* CuPt-ordered GaInSb2 (space group R3m), (11-20) slab, 11.4 Å film: PBE+D3 ionization potential 4.54 eV
* AuMgNa4 (space group I422), neutral Au-on-Na antisite defect, 24-atom cell: PBEsol density of states within about 0.4 eV of the Fermi level 0.375 states/eV per atom
* CrN3Sr3 (space group P63/m), (0001) slab, 10.5 Å film: PBE (remark: doubtful) ionization potential 2.50 eV
* PtSe4Sn (space group P2/m), Sb on the Se site (next to 1 Pt and 2 Sn), 1 in 16: PBEsol density of states within about 0.4 eV of the Fermi level 0.263 states/eV per atom
* L10 CuNi (space group P4/mmm): PBE (remark: doubtful: the average over energy may be far from the value at the Fermi level itself, and can even change the other way) density of states within about 0.4 eV of the Fermi level 1.067 states/eV per atom
* HfPtSi (space group Pnma), (010) slab, 7.7 Å film: PBE work function 4.63 eV
* CaMgO4 (space group P21/c): PBEsol hole mass (harmonic mean over directions) 1.951 m_e, shear modulus (Hill average) 42.29 GPa, Young's modulus (Hill average) 112.8 GPa, Poisson's ratio (Hill average) 0.333, longitudinal speed of sound in a polycrystal 7.247 km/s, transverse speed of sound in a polycrystal 3.623 km/s
* NiRu3Si8 (space group Pm-3m): SevenNet-0 (machine-learned potential) highest zone-centre vibration of the computed cell 307.3 cm⁻¹, energy of mixing from NiSi2 and RuSi2 in the Fm-3m structure -30.65 meV/atom
* Hg3SSe3Te2Zn3 (space group P31m): r²SCAN+D3(BJ) longitudinal speed of sound in a polycrystal 3.442 km/s, transverse speed of sound in a polycrystal 1.679 km/s, elastic Debye temperature 187.8 K
* tetragonal CsO2, (100) slab, 8.9 Å film: PBE+D3 work function 3.52 eV
* CuPt-ordered AlAs2Ga (space group R3m), (11-20) slab, 14.0 Å film: PBEsol electron affinity 4.42 eV
* Ga3AsSb2 (space group P3m1), (11-20) surface, 6.3 Å film: PBEsol electron affinity 4.74 eV